Simulation summary

Ga5InP4As2 in Cm; GFN1-xTB (tight binding); K0: 67 GPa